## Al3Hf [I4/mmm], D022 structure
r²SCAN results
remark: not checked against measurements
bulk ballistic conductance per unit area along [1-10] at room temperature: 0.465 ×10¹⁵ S/m²